* thermal ALD of Al3Sc on Al/Sc-terminated Al3Sc(111) from Sc(N(CH3)2)3, then Al(C2H5)3, doses: 10 Pa for 2 s then 100 Pa for 10 s, with 5 s purges: a mean-field microkinetic model on RPBE//rev-vdW-DF2 (worse than guessing on published processes) (remark: this model missed its lab check; growth from the precursor alone may be false; the model has no sink for the precursor's carbon, so any that stays limits growth; saturation is unsure, as dense layers rebuild the surface; no growth of Al3Sc; that may be false, as this functional puts deposition too far uphill; not yet steady) net number of Al atoms deposited per unit area per cycle at 200 °C 0.022 atoms/nm², net number of Sc atoms deposited per unit area per cycle at 200 °C 0.011 atoms/nm²
* thermal atomic layer deposition of CoAl from Co(CO)3(NO), followed by Al(CH3)2Cl and then H2, on the mixed Al/Co-terminated CoAl(110) surface, doses: 10 Pa for 2 s then 100 Pa for 10 s then 100 Pa for 10 s, with 5 s purges: a mean-field microkinetic model on r2SCAN+rVV10//rev-vdW-DF2 (worse than guessing on published processes) (remark: this model missed its lab check; growth from the precursor alone may be false; the model has no sink for the precursor's carbon, so any that stays limits growth; saturation is unsure, as dense layers rebuild the surface; the slab's lower magnetic state isn't used; self-limited growth, with solid AlN favoured) net number of Al atoms deposited per unit area per cycle at 300 °C 2.2 atoms/nm², net number of Co atoms deposited per unit area per cycle at 300 °C 2.2 atoms/nm²
* thermal ALD of RhAl on Al/Rh-terminated RhAl(110) using Rh(CH2CHCH2)3 and then Al(CH3)3, doses: 10 Pa for 2 s then 100 Pa for 10 s, with 5 s purges: a mean-field microkinetic model on rev-vdW-DF2 (worse than guessing on published processes) (remark: this model missed its lab check; the model has no sink for the precursor's carbon, so any that stays limits growth; no growth of RhAl, with solid C favoured; that may be false, as this functional puts deposition too far uphill) net number of Al atoms deposited per unit area per cycle at 100 °C 0.00 atoms/nm², net number of Rh atoms deposited per unit area per cycle at 100 °C 0.00 atoms/nm², net number of Al atoms deposited per unit area per cycle at 200 °C 0.00 atoms/nm², net number of Rh atoms deposited per unit area per cycle at 200 °C 0.00 atoms/nm²
* thermal ALD of IrAl on Al/Ir-terminated IrAl(110) from Ir(C2H4)2Cp, then Al(C2H5)3, doses: 10 Pa for 2 s then 100 Pa for 10 s, with 5 s purges: a mean-field microkinetic model on r2SCAN+rVV10//rev-vdW-DF2 (worse than guessing on published processes) (remark: this model missed its lab check; the model has no sink for the precursor's carbon, so any that stays limits growth; no growth of IrAl, with solid C favoured; that may be false, as this functional puts deposition too far uphill) net number of Al atoms deposited per unit area per cycle at 200 °C 0.00 atoms/nm², net number of Ir atoms deposited per unit area per cycle at 200 °C 0.00 atoms/nm², net number of Al atoms deposited per unit area per cycle at 300 °C 0.00 atoms/nm², net number of Ir atoms deposited per unit area per cycle at 300 °C 0.00 atoms/nm², net number of Al atoms deposited per unit area per cycle at 400 °C 0.00 atoms/nm², net number of Ir atoms deposited per unit area per cycle at 400 °C 0.00 atoms/nm²